| formula | symmetry | system | functional | remark | work function [eV] |
|---|---|---|---|---|---|
| In2Te3 | R-3m | nanosheet, thickness of 2 layers | PBE+D3 | - | 5.18 |
| monoclinic NiP2(001) surface | - | 7.3 Å slab | DFT (PBEsol) | - | 5.10 |
| Ni2GeSi(010) surface | Pmn21 | 5.3 Å slab | DFT (PBEsol) | - | 4.74 |
| Sb2SeTe2 | - | neutral vacant antimony site (VSb) (next to 6 Te) in a sheet, 35-site supercell | DFT-LDA | doubtful | 5.55 |
| PdAuSn8 | C222 | (010) surface, 17.4 Å film | DFT (PBEsol) | - | 4.06 |
| Ta2NbC3(10-10) surface | P-3m1 | 10.9 Å slab | DFT-LDA | - | 4.27 |
| AgAl3 | C2/m | (010) surface, 5.9 Å film | PBE+D3(BJ) | - | 4.46 |
| CrB2 | - | (11-20) film, about 7 Å thick, with V for the outermost Cr | DFT-LDA | doubtful | 5.54 |